Within PBE, NiTaP2 in Pnma, #62 is found to have a largest spin moment on one atom of 0.000 μB.
Ca2Cr2O5 in Pbam (+2% biaxial strain in the (001) plane) was studied in PBEsol (remark: not the ground state), where its largest spin moment on one atom equals 2.187 μB, its energy relative to the unstrained cell equals 4.833 meV/atom and its mean in-plane stress, positive in tension equals 3.311 GPa.
Within PBEsol, Gd2AlGaO6 in Cm is found to have a largest spin moment on one atom of 6.691 μB.
Within r2SCAN, SrTa2V2O11 in R-3m, #166 is found to have a largest spin moment on one atom of 0.000 μB.
ordered TiCl1.5I1.5 in Pm, #6 was studied in r2SCAN+rVV10, where its largest spin moment on one atom equals 0.028 μB.
Within PBE, ScCr2Si3 in I4/mmm, #139 is found to have a largest spin moment on one atom of 0.990 μB.
Within PBE, spinel CoCr2O4 in Fd-3m is found to have a largest spin moment on one atom of 2.713 μB.
MnNiF4 in Cmmm, #65 was studied in LDA+U (remark: not the ground state), where its largest spin moment on one atom equals 4.673 μB.
Within PBE, CuFePt2F12 in P-1, #2 is found to have a largest spin moment on one atom of 3.711 μB.
CsK2MnF6 in I4/mmm, #139 was studied in r2SCAN, where its largest spin moment on one atom equals 3.740 μB.
Ag2FeGaF7 in Imma was studied in r2SCAN, where its largest spin moment on one atom equals 3.760 μB.
Within PBE, CrIr3B4 in P63/m is found to have a largest spin moment on one atom of 2.860 μB.